Simulation summary

Formula  Symmetry  System  Method  Remark  Result
amorphous phase of In-Ga-Zn-O with 10:1:1 cation stoichiometry  -  In atom (bonded to 5 O; 3.95 Å from the defect) (the lower in coupling of 2 such) at an O vacancy (charge +2; the missing O was bonded to 4 In; nearest metals In at 2.1 Å, In at 2.4 Å, In at 2.4 Å, In at 2.7 Å and In at 3.6 Å)  LAK on r2SCAN geometries  such values missed their lab check, which had only other elements; a learned potential made the glass  ¹¹⁵In quadrupole coupling C_Q (eQV_zz/h) -224 MHz
reaction Ru(cymene)(tmm)* → Ru(tmm)* + cymene* on Ru(0001) precovered with 3.8 NH per nm²  -  1.59 nm² cell, cymene: p-cymene, tmm: trimethylenemethane  harmonic transition-state theory on RPBE//rev-vdW-DF2  the path may rise further; any barrier to entering the layer is left out; only an estimate, as no saddle converged; may be too fast, as any rise to the separated fragments isn't counted  log10 of the reactive sticking probability at 300 °C, assuming no blocking by the layer -29.3
cubic La2O3  Ia-3  Ca on La's site, on the 24d site with 6 O neighbours at a mean 2.45 Å  r2SCAN with HSE06 band edges  a further charge may be stable; this method missed its lab check  max. stable charge state q 1 e; minimum stable charge q_min -1 e
the reactant complex of the gas-phase protolysis Hf(NH2)2F2 + NH3 → Hf(NH2)3F + HF  -  singlet  PBE0-D3(BJ)//ωB97X-D3(BJ)  not checked against measurements  298 K enthalpy referenced to the isolated reactants -73.9 kJ mol⁻¹
CH2NH2_ads → CH2NH_ads + H_ads on silicon-terminated Mo5Si3(110)  -  -  r2SCAN+rVV10//rev-vdW-DF2  not checked against measurements  reaction energy at infinite separation of the adsorbed species -0.76 eV
fluorinated alpha-Al2O3(0001), 10.2 F/nm²  -  reaction Al* + CH3CN(g) → Al(CH3CN)* at a top Al atom (originally bonded to 3 F and 3 O), 1.37 nm² supercell with the surface rebuilt  ωB97M-V//r2SCAN+rVV10  not checked against measurements; the surface has many rebuilt forms, and lower ones may exist  energy change on ligand uptake -2.00 eV
the aqueous cleavage of the Si-N bond of SiF3-N(CH3)2 (a cluster model of SiCN) by OH⁻  -  3 further explicit waters, etchant at 1 mol/L, associative path  PBE0-D3(BJ)/SMD//B3LYP-D4  this method missed its lab check  free energy of the pre-reaction complex with respect to the isolated reactants at 25 °C 36.0 kJ mol⁻¹; free energy of TS1 (Si–O formation with H transfer) relative to the isolated reactants at 25 °C 48.5 kJ mol⁻¹; Gibbs free energy of the first intermediate (adduct) relative to the separated reactants at 25 °C -43.8 kJ mol⁻¹; Gibbs energy ΔG of transition state 2 (transfer of hydrogen) relative to the infinitely separated reactants at 25 °C -36.4 kJ mol⁻¹; free energy of intermediate 2 (an adduct) with respect to the isolated reactants at 25 °C -52.6 kJ mol⁻¹; free energy of the third transition state (2 hydrogen transfers) relative to the isolated reactants at 25 °C -48.5 kJ mol⁻¹
amorphous In-Zn oxide (In:Zn = 5:1)  -  O atom (bonded to 4 In; 3.00 Å from the defect) at an O vacancy holding one H (charge -1; as H on metal; the missing O was bonded to 3 In; nearest metals In at 1.9 Å, In at 2.0 Å, In at 3.4 Å, In at 3.5 Å and Zn at 3.5 Å)  LAK on r2SCAN geometries  such values missed their lab check; a learned potential made the glass; it may ionize in a larger cell; metals trap two of the electrons, and in HSE06 such forms are almost never as stable as charge +1  ¹⁷O quadrupole coupling C_Q (eQV_zz/h) -2.40 MHz
bare Al(111) substrate  -  ordered monolayer of the thiol C12H26S (R-SH → RS* + ½ H2, R = dodecyl), grafting density 4.84 molecules/nm², 1 per simulation cell  optB88-vdW on rev-vdW-DF2 geometries  not checked against measurements; a thicker slab binds a little more weakly  energy of reaction per attached molecule starting from the unfunctionalised substrate and the gas (negative if downhill) -2.53 eV
combined attack of HF and H3O⁺ in water that cleaves the Ti–N bond of the oxidized titanium nitride surface model Ti(OH)3-NH2  -  3 more waters included explicitly, 1 mol dm⁻³ etchant with its components already associated, metal first takes up the new ligand  r2SCAN-D4/SMD//B3LYP-D4  this method missed its lab check; includes the metal's uptake of water; the metal may hold too few waters  ΔG_PC relative to isolated reactants (T = 25 °C) -104.8 kJ mol⁻¹
(101)-oriented alpha-cristobalite SiO2 with a silanol number of 4.9 OH/nm2 (all single silanols)  -  reaction Si-O-H* + SiMe3(NMe2) → Si-O-SiMe3* + HNMe2 (next cycle's ligand exchange; following O-H* + SiCl4 → O-SiCl3* + HCl and then O-SiCl3* + H2O → O-SiCl2(OH)* + HCl and then O-SiCl2(OH)* + H2O → O-SiCl(OH)2* + HCl and then O-SiCl(OH)2* + H2O → O-Si(OH)3* + HCl; the grafted Si is bonded to one O of the surface), 1.63 nm² surface cell  HSE06-D3(BJ)//r2SCAN+rVV10  r2SCAN+rVV10 missed its lab check on barriers; a barrierless path may exist  ΔE‡ relative to the adsorbed reactants 0.79 eV; transition state energy E_TS referenced to the non-interacting reactants -0.19 eV; reverse barrier height measured from the adsorbed product state 1.15 eV
rearranged form of bare C54-TiSi2(001), after adsorbing 11.5 I per nm²  -  removal of one surface atom as TiI(g), surface unit cell of 1.57 nm²  rev-vdW-DF2//r2SCAN+rVV10  not checked against measurements; a rebuilt layer, which a real surface needn't reach; an upper bound  removal energy of the most easily removed site found, with surface species providing any ligands 6.09 eV